At the DFT (r2SCAN) level, the (010) surface plane of orthorhombic Al2Mo3O12 (outermost layer 4 O, subsurface Mo and 2 Mo) shows a surface energy of 0.6 J/m2.
According to r²SCAN+U, the (10-1) surface of Sr2CoWO6 (P21/c) (ending in O over O and O) has a surface energy of 1.1 J/m2.
According to DFT (r2SCAN), the (001) surface plane of monoclinic BaMo2TeO9 (outermost layer Ba, subsurface O) has a surface energy of 0.5 J/m2.
At the DFT (r2SCAN) level, the (001) surface plane of Pd2In (Pnma) (outermost layer Pd, subsurface In) shows a surface energy of 1.3 J/m2.
According to DFT (r2SCAN), the (130) surface of CaV4O6 (Cmcm) (ending in half a plane of CaO over O) has a surface energy of 1.2 J/m2.
According to DFT (r2SCAN), the (121) surface plane of Co4Si (I4/m) (outermost layer Co4Si, subsurface Co4Si) has a surface energy of 1.9 J/m2.
At the DFT (r2SCAN) level, the (001) surface plane of MoNi3 (Pmmn) (outermost layer 2 Ni, subsurface MoNi) shows a surface energy of 2.4 J/m2.
According to DFT (r2SCAN), the (10-10) surface plane of FeCoAs (P-62m) (outermost layer Fe, subsurface As) has a surface energy of 1.3 J/m2.
According to DFT (r2SCAN), the (100) surface of ScZr2Ni4Si4 (Immm) (ending in ScZr2Ni4Si4 over ScZr2Ni4Si4) has a surface energy of 2.4 J/m2.
At the DFT (r2SCAN) level, the (110) surface of SrAlO(BO3) (Pccn) (ending in O over O and Al) shows a surface energy of 0.7 J/m2.
At the DFT (r2SCAN) level, the (010) surface of Sc2Mo3O12 (Pbcn) (ending in 4 O over Mo and 2 Mo) shows a surface energy of 0.6 J/m2.
At the DFT (r2SCAN) level, the (101) surface plane of Sc3IrGa2 (P4/mmm) (outermost layer ScGa, subsurface ScIr) shows a surface energy of 1.5 J/m2.
According to r²SCAN+U, the (110) surface of Sr2CrNbO6 (Fm-3m) (ending in half a plane of O over Sr2CrNbO2) has a surface energy of 1.6 J/m2.
According to DFT (r2SCAN), the (100) surface plane of SrZrO3 (Pnma) (outermost layer 2 O, subsurface SrO) has a surface energy of 1.4 J/m2.
According to DFT (r2SCAN), the (100) surface of TmAl2 (Fd-3m) (ending in half a plane of Al over Tm) has a surface energy of 1.6 J/m2.
According to DFT (r2SCAN), the (0001) surface of Sr2Pd3Ge (R-3m) (ending in half a plane of Ge over Sr) has a surface energy of 0.7 J/m2.